DFT results

PBEsol (partly with r2SCAN force constants) + T-matrix and Boltzmann transport gives a substitutional B impurity (BC) in carbon (C) in Fd$\bar{3}$m (charge -1, no free-carrier scattering, 1e20 defects/cm³) (remark: the same calculation in r2SCAN missed its lab check on dopants that give free carriers) a lattice thermal conductivity at 300 K (free paths limited by boundaries to 20 nm) of 78.3 W/(m K), a lattice thermal conductivity at 300 K (free paths limited by boundaries to 100 nm) of 303 W/(m K) and a lattice thermal conductivity at 300 K (free paths limited by boundaries to 1000 nm) of 1070 W/(m K).
DFT (r2SCAN) gives H_i in a melt-quenched a-InGaZnO$_{4}$ model, dT/dt = -270 K/ps during the quench (charge -1, with H bonded to Ga at 1.58 Å, Ga at 2.15 Å, In at 2.24 Å, and 2.38 Å from the nearest O) (remark: a learned potential made the glass; this method's wavenumbers just missed their lab check) a highest harmonic wavenumber of H of 1884 cm-1 and a Bader charge of H of -0.48 e.
rev-vdW-DF2 gives the surface reaction MoO(NH$_{3}$)Cl(ads) → MoO(HCl)(NH$_{2}$)(ads) on Mo/N-terminated β-Mo$_{2}$N(001) (remark: this method missed its lab check; only an estimate, as no saddle converged) an activation barrier from the adsorbed reactant of 2.68 eV.
DFT (r2SCAN) predicts that Be on Al's site in zinc-blende AlAs in F-43m (charge -1, Td symmetry) has a mean distance from Be to 4 As neighbours (for the defect's Be, 64-site cell, one k-point) of 2.315 Å and a net spin moment of 0 μB.
RPBE on r2SCAN+rVV10 geometries predicts that one V adatom on free-standing monolayer h-BN with a four-atom hole (one N and its three neighbours) whose 6 rim atoms each carry one H (remark: the same calculation in r2SCAN+rVV10 missed its lab check) has a binding energy (at its deepest site, against the free atom, positive if bound) of 0.31 eV, an energy relative to the free atom (at the transition state for passing through) of 0.69 eV, an energy relative to an adatom on the pristine sheet (at its deepest site) of -0.03 eV and an energy relative to an adatom on the pristine sheet (at the transition state for passing through) of 0.97 eV.
harmonic transition-state theory on optB88-vdW//rev-vdW-DF2 predicts that HF(ads) → F(ads) + H(ads) on Mo(110) at 11.6 nm⁻² C precoverage (1.12 nm² cell) (remark: the same calculation in rev-vdW-DF2 missed its lab check on clean surfaces' barriers; the surface itself rearranges; the layer rearranges into a lower form than its reference; an adsorbed state may be short-lived; the layer has a lower arrangement that the search missed; counts from the reactant's rearranged layer; the search may have missed a lower arrangement of the layer; may include a further rebuilding of the surface) has a log10 of the forward rate constant in s⁻¹ (200 °C) of 9.1, a log10 of the forward rate constant in s⁻¹ (300 °C) of 9.7 and a log10 of the forward rate constant in s⁻¹ (400 °C) of 10.1.
HSE06-D3(BJ)//r2SCAN+rVV10 predicts that the etch step NF3(g) → 2 F (each on 1 Zr) + F (on 2 Zr) + N (on 1 O), which forms NO, where the NO is held as a cation (NF3 breaking its N-F bond) on bare m-ZrO$_{2}$($\bar{1}$11) surface (1.33 nm² cell) (remark: not checked against measurements) has an activation barrier (from the adsorbed state) of 0.63 eV, a transition-state energy (relative to the separated reactants) of 0.25 eV, a reverse barrier of 5.36 eV and an overall barrier (largest rise from any state to a later one) of 0.63 eV.
harmonic transition-state theory on rev-vdW-DF2 gives the surface reaction CH$_{3}$CHCH$_{3}$* → CH$_{3}$CHCH$_{2}$* + H* on the Al-terminated γ-TiAl(110) surface (remark: this method missed its lab check on barriers) a log10 of the forward rate constant in s⁻¹ (200 °C) of 3.9, a log10 of the forward rate constant in s⁻¹ (300 °C) of 5.5, a log10 of the forward rate constant in s⁻¹ (400 °C) of 6.6 and a log10 of the backward rate constant in s⁻¹ (300 °C, per site at unit coverages) of 3.8.
ωB97M-V/C-PCM//B3LYP-D4 predicts that the aqueous cleavage of the Si-O bond of Si(OSiH3)(OH)2-OSiH3 (a cluster model of SiO2) by water (helped by acetic acid) (3 further explicit waters, etchant at 1 mol/L, associative path) (remark: this method missed its lab check) has a Gibbs energy of the reactant complex relative to the separated reactants (25 °C) of 18.5 kJ/mol, a Gibbs energy of the first transition state relative to the separated reactants (Si-O forms, 25 °C) of 63.6 kJ/mol, a Gibbs energy of the first intermediate relative to the separated reactants (adduct, 25 °C) of 53.2 kJ/mol, a Gibbs energy of the second intermediate relative to the separated reactants (adduct, 25 °C) of 87.2 kJ/mol, a Gibbs energy of the third intermediate relative to the separated reactants (adduct, 25 °C) of 76.5 kJ/mol and a Gibbs energy of the product complex relative to the separated reactants (25 °C) of 35.4 kJ/mol.
DFT (LDA) predicts that ZrO$_{2}$:(Sc,Mo) in the polar Pca2₁ phase, on 6.25% and 3.12% of cation sites respectively (stress-free, one quasi-random Zr29Sc2MoO64 cell) has a mean static permittivity (at fixed strain) of 25.6, a static permittivity along the long axis a (at fixed strain) of 21.8, a static permittivity along b (at fixed strain) of 27.7 and a static permittivity along the polar axis c (at fixed strain) of 27.2.
LC-ωPBE-D3(BJ)/SMD//B3LYP-D4 with no outer waters gives the reaction [Mg(H$_{2}$O)$_{6}$]²⁺ + C$_{2}$H$_{6}$O$_{7}$P$_{2}$²⁻ ⇌ [Mg(C$_{2}$H$_{6}$O$_{7}$P$_{2}$)(H$_{2}$O)$_{4}$] + 2 H$_{2}$O in aqueous solution (ligand, in any protonation state: 1-hydroxyethane-1,1-diphosphonate) (remark: the same calculation in ωB97M-V/SMD missed its lab check; the method's mean absolute error on like measurements is 8.8 log units) a log10 of the binding constant at 25 °C of 13.7.
DFT (r2SCAN) gives hydrogen interstitial defect in a-Ga-Zn-O, Ga/Zn = 2/1 (charge -1, as a hydroxyl whose O is bonded to Ga at 2.10 Å, Ga at 2.10 Å, Ga at 2.13 Å, with the next O 1.61 Å from H) (remark: a learned potential made the glass; this method's wavenumbers just missed their lab check) a harmonic O-H stretch wavenumber of 2846 cm-1, a O-H bond length of 1.010 Å and a Bader charge of H of 0.61 e.
scalar-relativistic LDA predicts that a pair of neutral Sc and Nb atoms in vacuum (lowest electronic state found, relative to the separate atoms) (remark: not checked against measurements) has an interaction energy (0.25 Å apart) of 9046.5 eV, an interaction energy (0.3 Å apart) of 5989.3 eV, an interaction energy (0.35 Å apart) of 4103.6 eV, an interaction energy (0.4 Å apart) of 2829.1 eV, an interaction energy (0.45 Å apart) of 2021.7 eV and an interaction energy (0.5 Å apart) of 1488.3 eV.
PBEsol (partly with r2SCAN force constants) + T-matrix and Boltzmann transport predicts that Sc on Mg's site in MgO in Fm-3m (charge +1, no free-carrier scattering, 1e20 defects/cm³) (remark: the same calculation in r2SCAN missed its lab check on dopants that give free carriers; the defect's scattering is probably a little low) has a mean phonon-defect scattering rate from the force-constant change alone (2 THz) of 0.037 ns⁻¹, a mean phonon-defect scattering rate from the force-constant change alone (3 THz) of 0.19 ns⁻¹, a mean phonon-defect scattering rate from the force-constant change alone (4 THz) of 0.62 ns⁻¹, a mean phonon-defect scattering rate from the force-constant change alone (6 THz) of 3.0 ns⁻¹, a mean phonon-defect scattering rate from the force-constant change alone (8 THz) of 26 ns⁻¹ and a mean phonon-defect scattering rate from the force-constant change alone (12 THz) of 120 ns⁻¹.
transition-state theory on optB88-vdW//r2SCAN+rVV10 gives bis(ethylbenzene)molybdenum adsorbed on a full inhibitor layer of ethanol (bound by EtOH + OH* → C2H5O* + H2O; 5.4 per nm²), less one molecule per cell, on a-Al$_{2}$O$_{3}$ slab with 7.2 surface OH per nm² (1.11 nm² cell, gas at 10 Pa) (remark: not checked against measurements; crowded by its periodic images; one patch of a glass that a learned potential made; the slab has a lower form; with estimated vibrations) a log10 of the equilibrium fractional coverage by the intact molecule, ignoring reactions (250 °C) of -3.0.
transition-state theory on r2SCAN+rVV10 predicts that the reaction GeH3CH3(g) → GeH2CH3* + H* (dissociative adsorption) at two bonded surface atoms (bare Ge and bare Ge) on Ge(110) surface with all other surface sites capped by H (1.36 nm² cell) (remark: this method missed its lab check on barriers) has a log10 of the rate of crossing the barrier in s⁻¹ (from the gas at 1 Torr, per free site, 300 °C) of -1.2, a log10 of the rate of crossing the barrier in s⁻¹ (from the gas at 1 Torr, per free site, 400 °C) of -0.7, a log10 of the rate of crossing the barrier in s⁻¹ (from the gas at 1 Torr, per free site, 500 °C) of -0.4, a log10 of the rate constant of crossing the barrier in s⁻¹ (from the adsorbed state, 300 °C) of 5.9, a log10 of the rate constant of crossing the barrier in s⁻¹ (from the adsorbed state, 400 °C) of 6.8 and a log10 of the rate constant of crossing the barrier in s⁻¹ (from the adsorbed state, 500 °C) of 7.5.